Task: estimate the PBE0-D3(BJ) result for the gas-phase reaction PH2(NCO) → PH + HNCO (remark: not checked against measurements).
Answer: ΔH_rxn at 298 K 206.9 kJ/mol and reaction entropy ΔS_r (298 K, 1 bar) 139 J/(mol K)

Task: estimate the LAK on r2SCAN geometries result for beta-Ga₂O₃ (C2/m) containing 1.6×10²¹ yttrium atoms per cubic centimeter in place of 4.17% of its gallium atoms (periodic supercell, dopant charge state q = 0, site next to 6 O, undoped r2SCAN cell parameters, site point group m, SOC not included) (remark: not checked against measurements).
Answer: doped-to-undoped conduction band velocity ratio at the filling level for one electron per dopant, corrected for supercell band folding 1, spectral weight of the unfolded conduction band at the level corresponding to one electron per dopant 94 %, Y character of the conduction band at the Fermi level corresponding to one electron per dopant 0.8 % and projected weight of the undoped conduction band on the atom to be replaced, at the level one electron per dopant would reach 2.1 %